Formula; Symmetry; Case; Functional; Remark; Result
TlCuMg23Cd7S32; Cm; (100) slab; r²SCAN; -; surface energy per unit area 0.62 J/m^2
Na2LiGe3S6; P-1; -; HSE06; -; formation energy -0.79 eV/atom
HfTi2Sn2C2; R-3m; -; r²SCAN; -; formation energy -0.70 eV/atom
Zn2Ni11O13 (zinc nickel oxide); Immm; -; HSE06; -; formation energy -1.47 eV/atom
Ba4Tb8Rh14Ir9 intermetallic; P2/m; (001) slab; r²SCAN; -; surface energy per unit area 0.49 J/m^2
GdBi30CrSe40S8; P1; -; r2SCAN+rVV10; the magnetic order is undecided; net spin moment 0.05 μ_B/atom
Ga7AlO12 (gallium aluminum oxide); P-1; -; r²SCAN; -; "elongation of the crystal's equilibrium form 1.19; flatness of the equilibrium crystal habit 1.48; fraction of the Wulff shape covered by the predominant {hkl} family 43 %; surface energy weighted by Wulff facet area fractions 0.97 J/m^2; energy of formation for a particle 5 nanometres in size -2.146 eV/atom; particle sphericity from the Wulff construction 0.81"
Tm2BeO4; Pnma; -; HSE06; 4f levels left out; calculated band-gap energy 5.79 eV
Cs2Ca2HfNb2O10; P2_1/c; -; r²SCAN; -; cell volume per atom 15.1 A^3/atom
MnFeCo2Si6 (manganese iron cobalt silicide); Immm; -; r²SCAN; -; "maximum local magnetic moment 1.31 μ_B; magnetization 0.00 T; magnitude of the spin polarization at the Fermi level 0.00 %; energy of the lowest non-ferromagnetic order relative to the ferromagnetic state -16 meV per magnetic atom"
Zr4SiCN4; R3m; -; r²SCAN; -; "crystal density 6.49 g/cm³; ΔE vs. competing phases 48 meV per atom; E_coh per atom 7.00 eV/atom; total DOS at the Fermi energy 0.10 per eV per atom"
Na2Ti4O9 (sodium titanium oxide); C2/m; -; r²SCAN; -; "crystal density 3.48 g/cm³; ΔE vs. competing phases 11 meV per atom; E_coh per atom 6.17 eV/atom"
Ag3(SO4)4; P-1; -; r²SCAN; -; net spin moment 0.00 μ_B/atom
HgBe4Te5 (mercury beryllium telluride); I-4; -; r2SCAN+rVV10; -; "crystal density 5.95 g/cm³; ΔE vs. competing phases 19 meV per atom; E_coh per atom 3.26 eV/atom"
La4CoNi16Ru3 intermetallic; P-6; -; r²SCAN; -; "shear modulus 52 GPa; Young's modulus E 138 GPa"
TaSe3 (tantalum selenide); P2_1/m; (10-1) slab; r2SCAN+rVV10; -; workfunction 4.56 eV